Computed values

crystal  case  theory  remark  result
low-density amorphous structure of InGaZnO$_{4}$ at 4.75 grams per cubic centimetre  In atom (bonded to 4 O; 3.19 Å from the defect) at an O vacancy (charge 0; the missing O was bonded to 1 In and 1 Ga; nearest metals In at 1.6 Å, Ga at 1.6 Å, In at 3.2 Å, Zn at 3.6 Å and Ga at 3.8 Å)  LAK on r2SCAN geometries  such values missed their lab check, which had only other elements; a learned potential made the glass; the sign means little, as η is near 1  C_Q(¹¹⁵In) -195 MHz
α-cristobalite SiO2(101) with 4.9 single silanols per nm²  C atom (in C3H7ClSi; bonded to 3 H and C) of the adsorbed product of the step O-Si(nPr)Cl2* + H → O-Si(nPr)Cl* + HCl (earlier: Si(nPr)Cl3 binds at O-H and loses Cl as HCl), coverage 0.61 per nm²  r2SCAN ΔSCF on r2SCAN+rVV10 geometries  not checked against measurements; the product may have lower forms  core-level C 1s binding-energy shift (relative to C bonded to 3 H and C in gaseous Si(nPr)Cl3) -0.66 eV; initial-state part of the C 1s shift (relative to C bonded to 3 H and C in gaseous Si(nPr)Cl3) 0.02 eV; final-state (screening) part of the C 1s shift (relative to C bonded to 3 H and C in gaseous Si(nPr)Cl3) -0.68 eV